First-principles data

hydrogenated amorphous SiCN with 21 atomic percent hydrogen (simulated as Si46N32C26H28), reaction Si-N + HCl → Si-Cl + H-N of one molecule with one Si-N bond, at one 1.71 Å bond picked for a low transition state and as typical, with the attacked Si bonded to 1 H and 3 N, and the leaving N to 1 H and 2 Si at angles of 92° and 131° to the bond, in the product / r²SCAN+rVV10 (remark: the glass is a bond-switching model; the attacked bond doesn't fully break) / Si···N separation of the attacked centre and the leaving atom: 2.11 Å / distance between the attacked Si and the Cl of the molecule: 2.11 Å / internuclear distance r from the transferred H to the Cl of the attacking molecule: 2.63 Å / distance between the leaving-group nitrogen and the transferring hydrogen: 1.02 Å